First-principles data

compound  symmetry  case  theory  directionally averaged lattice contribution to the thermal conductivity at 300 K (MLFF + BTE) [W/m·K]  MLIP-BTE lattice thermal conductivity κ$_L$ in the best-conducting direction at 300 K [W/m·K]  smallest principal value of the MLIP-based BTE lattice thermal conductivity tensor at 300 K [W/m·K]  κ$_L$,max/κ$_L$,min at 300 K (MLIP, BTE)  average lattice thermal conductivity without isotope scattering at 300 K from the Boltzmann transport equation with a machine-learned interatomic potential [W/m·K]  mean frequency-normalised phonon linewidth at 300 K from MLIP-based Boltzmann transport [%]
pyrochlore Lu$_2$Sn$_2$O$_7$  -  temperature: 300, grain: 20  Boltzmann equation in PET-MAD, on a structure that the potential relaxed and DFT didn't  3.27  3.27  3.27  1.00  3.28  3.35
Y$_2$CSe  R$\bar{3}$m, rhombohedral  temperature: 300  Boltzmann equation in PET-MAD, on a structure that the potential relaxed and DFT didn't  9.87  11.59  9.00  1.29  10.34  1.47
CaB2C2  I4/mcm  temperature: 300  Boltzmann equation in PET-MAD, on a structure that the potential relaxed and DFT didn't  29.75  37.24  14.77  2.52  33.59  0.62
Cd$_4$ZnTe$_5$  I$\bar{4}$, tetragonal  temperature: 300  Boltzmann equation in PET-MAD, on a structure that the potential relaxed and DFT didn't  4.56  4.61  4.45  1.04  4.60  2.02